First-principles data

hybrid DFT (HSE06) predicts that LiSe (P1̄, triclinic) has a theoretical E_g of 1.69 eV.